DFT results

Crystal & System & Theory & Remark & IR intensity per cell with the field normal to the surface [km/mol] \\
\hline
Si(110) with adsorbed H covering the rest of the surface & band of the twist of SiH2 bonded to two Si (mixed with the rock of SiH3 bonded to Si; one mode per cell) at the reacting site before the step Si2H5* → SiH* + SiH4(g) (at two bonded surface atoms (Si-Si2H5 and Si-H)), 1.3 nm² supercell & r²SCAN+rVV10 & not checked against measurements; this method's intensities are noisy on Si and Ge, and weak ones by twofold or more & 4.3 \\
amorphous SiO$_2$ surface model (OH coverage = 4.1 nm⁻²) & band of the O-H stretch of hydrogen-bonded OH bonded to Si (the highest in wavenumber of 3 such; one mode per cell) at the reacting site after the step O-H* + Hf(NEtMe)4 → O-Hf(NEtMe)3* + HNEtMe, 1.5 nm² supercell & rev-vdW-DF2 & not checked against measurements; one small patch, and a learned potential made the glass; the product may have lower forms & 19 \\